KSbO3 [R-3], (11-20) surface, 5.4 Å film by PET-MAD-S 1.6 (machine-learned potential) -> surface energy γ 0.75 J/m²
YSc2N3 [I4/mmm], (110) surface, 6.9 Å film by RPBE (remark: doubtful: it includes the strain energy of another functional's geometry) -> surface energy γ 0.86 J/m²
ThPd [Pnma], (001) surface, 11.6 Å film by GGA-PBEsol -> surface energy γ 1.57 J/m²
vacancy-ordered double perovskite Cs2PtBr6 [Fm-3m], (110) surface, 15.6 Å film by GGA-PBE -> surface energy γ 0.08 J/m²
delafossite CuInO₂(11-20) [R-3m, #166], 6.7 Å film by CHGNet 0.3.0 (machine-learned potential) -> surface energy γ 0.50 J/m²
PbSnSTe(11-20) [R3m, #160], 4.4 Å film by GGA-PBE -> surface energy γ 0.13 J/m²
BiSI(010) [Pnma, #62], 8.3 Å film by PET-OMat-S+D3(BJ) (machine-learned potential) -> surface energy γ 0.44 J/m²
FeB-type TiSi [Pnma], (010) surface, 3.6 Å film by PET-MAD-S 1.6 (machine-learned potential) -> surface energy γ 1.99 J/m²
Mo [Im-3m], (111) surface, 6.4 Å film by spline MEAM (force field) -> surface energy γ 3.22 J/m² [expt.: Mo (Im-3m): mean surface energy 2.6 J/m²]
HfZrN₂(110) [P4/mmm, #123], 11.3 Å film by MACE-MPA-0 (machine-learned potential) -> surface energy γ 1.40 J/m²
Ag(0001) [R-3m, #166], 21.3 Å film by vdW-DF-cx (remark: doubtful: it includes the strain energy of another functional's geometry) -> surface energy γ 1.16 J/m² [expt.: Ag (Fm-3m): mean surface energy 1.14 J/m² (crystal-vapour)]
B3 AlSb(110), 17.5 Å film by optB86b-vdW (remark: doubtful: it includes the strain energy of another functional's geometry) -> surface energy γ 0.72 J/m²
GaSe(11-20) [P6₃/mmc, #194], 5.8 Å film by AM05 (remark: doubtful: it includes the strain energy of another functional's geometry) -> surface energy γ 0.46 J/m²
YNi₂Si₂(100) [I4/mmm, #139], 5.9 Å film by GGA-PBE (remark: doubtful: it includes the strain energy of another functional's geometry) -> surface energy γ 1.79 J/m²
HfZrO4 [I41/a], (110) surface, 7.1 Å film by r²SCAN -> surface energy γ 1.23 J/m²
MoCo(101) [P4/mmm, #123], 4.3 Å film by GGA-PBEsol -> surface energy γ 2.85 J/m²
Al₂NP(11-20) [P3m1, #156], 6.9 Å film by GGA-PBEsol -> surface energy γ 0.48 J/m²
VNiSi(110) [F-43m, #216], 3.9 Å film by PET-OMat-S (machine-learned potential) -> surface energy γ 2.05 J/m²
CuTe(110) [Fm-3m, #225], 7.6 Å film by GGA-PBEsol -> surface energy γ 0.69 J/m²
LiAg2Br3 [Cmmm], (010) surface, 8.4 Å film by GGA-PBE (remark: doubtful: it includes the strain energy of another functional's geometry) -> surface energy γ 0.07 J/m²
L12 Ni₃Fe(111) [Pm-3m, #221], 6.1 Å film by WC (remark: doubtful: it includes the strain energy of another functional's geometry) -> surface energy γ 2.35 J/m²
MgW [Cmmm], (100) surface, 11.8 Å film by GGA-PBEsol (remark: doubtful: it includes the strain energy of another functional's geometry) -> surface energy γ 1.98 J/m²
NaYS2 [R-3m], (11-20) surface, 6.0 Å film by PET-OMat-S (machine-learned potential) -> surface energy γ 0.89 J/m²
Sn₂GeSeTe₂(11-20) [P3m1, #156], 4.3 Å film by DFT-LDA (remark: doubtful: it includes the strain energy of another functional's geometry) -> surface energy γ 0.40 J/m²